Task: estimate the HSEsol result for FeMnS₃ (#11).
Answer: maximum local spin moment 3.492 Bohr magnetons

Task: estimate the GGA-PBEsol result for the PtCuSb (110) surface (#216) (slab thickness = 8.6 Å).
Answer: WF 4.88 eV

Q: What does r²SCAN-L give for a phosphorus substitutional on selenium (PSe) in Th3P4-type La₃Se₄ (12.5% P substitution)?
A: The average DOS within approximately ±0.4 eV of the Fermi level is 0.634 states/eV per atom.

Q: What does r²SCAN give for ordered Ba₁.₅Sr₀.₅SH₂ (#8)?
A: The shear sound speed (polycrystalline) is 2.397 km/s and the θD from elastic constants is 272.3 K.

Task: estimate the PET-OMat-S+D3(BJ) (machine-learned potential) result for a bismuth substitutional on tin (BiSn) in SnIn₂ZnO₆ (#146) (1 in every 7 substituted).
Answer: ΔE_sub 2.57 eV

Task: estimate the HSE result for a chlorine substitutional on tellurium (ClTe) in Sn₃AsTe₂ (#2) (1 in every 12 substituted).
Answer: average DOS within approximately ±0.4 eV of the Fermi level 0.330 states/eV per atom

Q: What does SevenNet-0 (machine-learned potential) give for GaAuS₂ (#166)?
A: The bulk elastic modulus is 58 GPa.

Task: estimate the LDA result for a germanium substitutional on aluminum (GeAl) (site 1 of 2) in Al₃GaIn₂Sb₆ (#25) (1 in every 6 substituted).
Answer: calculated electronic gap between occupied and empty levels 0.000 eV

Q: What does HSE give for NbW2S4Te2 (P1)?
A: The average DOS within approximately ±0.4 eV of the Fermi level is 0.285 states/eV per atom.

Task: estimate the revTPSS result for a neutral tin vacancy defect (VSn) (site 2 of 3) in ordered Sn₀.₅Ge₀.₅ (#2) (24-atom supercell).
Answer: average DOS within approximately ±0.4 eV of the Fermi level 0.140 states/eV per atom

Q: What does r²SCAN+D4 give for a neutral chlorine vacancy defect (VCl) in AgMgCl₃ (#148) (40-atom cell, μi = μi(pure element))?
A: The defect formation enthalpy ΔHf is 3.78 eV.

Q: What does PET-OMAD-S (machine-learned potential) give for the (110) surface of KAuC2 (P4/mmm) (9.0 Å film)?
A: The specific surface energy is 0.13 J/m².

Q: What does r²SCAN-L give for GaCuHf₂ (#225)?
A: The average DOS within approximately ±0.2 eV of the Fermi level is 0.339 states/eV per atom and the mean carrier speed at the Fermi energy is 3.167 10⁵ m/s.

Task: estimate the sX-LDA result for Ba2SrTeO6 (R-3).
Answer: calculated maximum gap around the Fermi energy 5.057 eV and calculated electronic gap between occupied and empty levels 5.057 eV

Task: estimate the SG4 result for the AlIrRuZr (110) surface (#216) (slab thickness = 6.6 Å).
Answer: calculated E_gap 0.00 eV

Q: What does DD-r²SCANH give for AuLaS₂ (#7)?
A: The calculated maximum gap around the Fermi energy is 3.019 eV and the calculated electronic gap between occupied and empty levels is 3.019 eV.

Q: What does LDA give for Ni5AgIn9 (P31m)?
A: The average DOS within approximately ±0.4 eV of the Fermi level is 0.323 states/eV per atom.

Task: estimate the HSE result for an arsenic substitutional on silicon (AsSi) in Ti₃SiO (#63) (1 in every 6 substituted).
Answer: average DOS within approximately ±0.4 eV of the Fermi level 0.301 states/eV per atom

Task: estimate the r²SCAN result for Nb substituting for W in ZrWCoSi2 (I-4m2) (1 in 5) (remark: doubtful).
Answer: ΔE_sub -0.64 eV

Q: What does DD-r²SCANH give for a sulfur substitutional on oxygen (SO) in KTO (#221) (8.33% S substitution)?
A: The calculated maximum gap around the Fermi energy is 3.768 eV and the calculated electronic gap between occupied and empty levels is 3.768 eV.
Experiment gives KTaO3 (Pm-3m) a band gap of 3.5 eV (n-type).

Q: What does r²SCAN give for Sn₄Cu₂Pd (#166)?
A: The volume is 20.4 Å³ per atom.

Q: What does r²SCAN give for the (100) surface of TaMoO4 (Cmmm) (13.9 Å film)?
A: The average DOS within approximately ±0.2 eV of the Fermi level is 0.462 states/eV per atom.

Q: What does r²SCAN give for neutral antisite antimony on the zinc sublattice (SbZn) in Zn₂Au₂Ca₃Sb₄ (#164) (44-atom supercell)?
A: The average nearest-neighbor outward relaxation at the defect site is 0.234 Å and the largest atomic shift in the host crystal is 0.770 Å.

Q: What does rev-vdW-DF2 give for a nanosheet of γ-palladium chloride (thickness of 4 layers)?
A: The effective mass of electrons is 0.67 m₀.

Task: estimate the r²SCANh result for a tellurium substitutional on chlorine (TeCl) (site 2 of 2) in Fr₂AsCl₅ (#107) (1 in every 20 substituted).
Answer: calculated maximum gap around the Fermi energy 2.099 eV, calculated electronic gap between occupied and empty levels 1.448 eV, net μ_spin per cell 1 Bohr magnetons and maximum local spin moment 0.507 Bohr magnetons

Task: estimate the HSE03 result for a nanosheet of CrV₃Se₈ (#166) (thickness of 2 layers).
Answer: WF 5.79 eV

Q: What does r²SCAN+rVV10 give for the Sn₃Ni₂RhSc₃ (101̄0) surface (#189) (slab thickness = 12.6 Å)?
A: The WF is 3.86 eV.

Q: What does HSE give for the Sc₄GaC₂Bi (112̄0) surface (#187) (slab thickness = 8.4 Å) (remark: doubtful: it includes the strain energy of another functional's geometry)?
A: The specific surface energy is 1.42 J/m².

Q: What does PBEsol0 give for a barium substitutional on magnesium (BaMg) in geikielite (magnesium titanate) (1 in every 14 substituted)?
A: The calculated maximum gap around the Fermi energy is 5.821 eV and the calculated electronic gap between occupied and empty levels is 5.821 eV.
As measured, undoped MgTiO3 (geikielite, R-3) has a band gap of 3.7 eV.

Task: estimate the SevenNet-l3i5 (machine-learned potential) result for Ba5Nb4O15 (P-3m1).
Answer: ΔHf -2.85 eV per atom

Q: What does HSE03 give for the Fe₂ScYCGe₂ (010) surface (#8) (slab thickness = 5.8 Å)?
A: The net magnetic moment μ is 0.60 μB/atom.

Q: What does r²SCAN+rVV10 give for a zinc substitutional on platinum (ZnPt) (next to 4 Mn and 8 Pt) in Pt₆MnY (#123) (1 in every 24 substituted)?
A: The average DOS within approximately ±0.4 eV of the Fermi level is 0.620 states/eV per atom, the DOS spin polarization near EF is 6.97 % and the maximum local spin moment is 4.213 Bohr magnetons.